Computed values

crystal  space group  case  functional  remark  result
Ba3 Cs2 Sr3  R3m  -  PBE+D4  -  electronic density of states near the Fermi level (within about 0.2 eV) 1.648 states/eV per atom
Re1 Se4 Sn1  P-6m2  -0.8% biaxial strain in the (0001) plane  DFT-PBE  -  electronic density of states near the Fermi level (within about 0.2 eV) 0.588 states/eV per atom
Ta2W2CN3  Cm  -  DFT (LDA)  -  electronic density of states near the Fermi level (within about 0.2 eV) 0.470 states/eV per atom
Mo1 Sc1 Ti6  P-6m2  -  DFT (LDA)  -  electronic density of states near the Fermi level (within about 0.2 eV) 1.320 states/eV per atom
As2 Sc2 Se2 Zr1  Pmmm  +4.5% biaxial strain in the (010) plane  DFT-r2SCAN  -  electronic density of states near the Fermi level (within about 0.2 eV) 0.424 states/eV per atom
Ag2 Cu3  R-3m  +1.12% shear strain between [1-100] and [0001]  DFT-r2SCAN  -  electronic density of states near the Fermi level (within about 0.2 eV) 0.272 states/eV per atom; strain energy 0.211 meV atom⁻¹; shear stress component 0.370 GPa
Ge3 Sn1  P3m1  -0.8% biaxial strain in the (0001) plane  DFT (LDA)  -  electronic density of states near the Fermi level (within about 0.2 eV) 0.067 states/eV per atom; strain energy 1.549 meV atom⁻¹; average in-plane normal stress (+ tensile, − compressive) -1.240 GPa
Nb1 S2 Se2 W1  P3m1  -  optB88-vdW  -  electronic density of states near the Fermi level (within about 0.2 eV) 0.473 states/eV per atom
S3 Se3 Sn2 Ti1  P3m1  -2.4% biaxial strain in the (0001) plane  r2SCAN+D3(BJ)  -  electronic density of states near the Fermi level (within about 0.2 eV) 0.076 states/eV per atom; strain energy 13.56 meV atom⁻¹; average in-plane normal stress (+ tensile, − compressive) -3.967 GPa
Al1 Ir1  R-3m  -  SCAN  -  electronic density of states near the Fermi level (within about 0.2 eV) 0.488 states/eV per atom; average electron speed at the Fermi level 7.428 10⁵ m/s
Mo3 N4 Ti1  P-3m1  -  DFT-PBE  -  electronic density of states near the Fermi level (within about 0.2 eV) 0.437 states/eV per atom
Co1 Ge4 Ni2 Ru1  Pm  -  DFT-r2SCAN  -  electronic density of states near the Fermi level (within about 0.2 eV) 0.371 states/eV per atom
HfWCN  P3m1  on the lattice of HfNbCN  rev-vdW-DF2  -  electronic density of states near the Fermi level (within about 0.2 eV) 0.487 states/eV per atom; average electron speed at the Fermi level 4.145 10⁵ m/s
BiTaC2  P3m1  on the lattice of BiVC2  r2SCAN+rVV10  -  electronic density of states near the Fermi level (within about 0.2 eV) 0.338 states/eV per atom
WMo2CrN4  P3m1  -1% biaxial strain in the (0001) plane  LDA (VWN)  doubtful  electronic density of states near the Fermi level (within about 0.2 eV) 0.487 states/eV per atom
Ag1 Au1 Pb1 Pd1  R-3m  at 5 GPa  DFT-PBE  -  electronic density of states near the Fermi level (within about 0.2 eV) 0.319 states/eV per atom
BaGe  Cmcm  +2% uniaxial strain along [100]  PBE+D3(BJ)  -  electronic density of states near the Fermi level (within about 0.2 eV) 0.316 states/eV per atom; average electron speed at the Fermi level 3.782 10⁵ m/s
Co2 Mn1 Pt1  Cmm2  on the lattice of MnFeCo2  DFT-PBE  -  electronic density of states near the Fermi level (within about 0.2 eV) 1.418 states/eV per atom; degree of spin polarisation around EF -28.91 %; largest local spin magnetic moment μ_spin 2.257 μB
Be2 Sc1  Fd-3m  at 9 GPa  DFT-PBEsol  doubtful  electronic density of states near the Fermi level (within about 0.2 eV) 0.551 states/eV per atom
bcc Ru  -  -  DFT-PBE  -  electronic density of states near the Fermi level (within about 0.2 eV) 2.024 states/eV per atom; average electron speed at the Fermi level 3.599 10⁵ m/s
S1 Ta1 Te3 W1  P3m1  -  LDA+SOC  -  electronic density of states near the Fermi level (within about 0.2 eV) 0.579 states/eV per atom
Fe4CoNi  Amm2  +1.5% shear strain between [010] and [100]  DFT-PBE  -  electronic density of states near the Fermi level (within about 0.2 eV) 0.921 states/eV per atom; degree of spin polarisation around EF -63.85 %; largest local spin magnetic moment μ_spin 2.744 μB; strain energy 0.994 meV atom⁻¹; shear stress component 1.800 GPa
Nb1 S1 Se1  -  two-dimensional structure, -1% biaxial strain in its plane  DFT-PBE  -  electronic density of states near the Fermi level (within about 0.2 eV) 0.910 states/eV per atom; strain energy 2.984 meV atom⁻¹; average in-plane stress (tensile positive) -1.367 N/m
Bi2RuFeO6  R3  +2.25% shear strain between [1-100] and [0001]  DFT-PBEsol  -  electronic density of states near the Fermi level (within about 0.2 eV) 0.693 states/eV per atom; degree of spin polarisation around EF 14.82 %; largest local spin magnetic moment μ_spin 3.593 μB; strain energy 0.872 meV atom⁻¹; shear stress component 1.016 GPa